{"formula": "orthorhombic Be4MgSe2S3", "sg": "No. 44", "xc": "HSE", "Nv*K* for holes (HSE06)": 3.4, "smallest principal hole effective mass (HSE06) [mₑ]": 0.22, "minimum same-k energy spacing between the topmost valence band and the next near the valence band maximum in HSE06 [eV]": 0.27, "assured valence-band Fermi surface complexity factor Nv*K* from HSE06": 3.4, "assured DOS mass md* for holes from HSE06 [mₑ]": 1.16}